r²SCAN+rVV10 gives atomic Cl adsorbed on fluorinated hexagonal La2O3(0001), with 15.0 F per nm² (coverage 0.83 per nm²) (remark: one of several forms of this termination; the surface is metastable, as it has a lower form) a shortest bond from adsorbate Cl to surface La of 2.91 Å.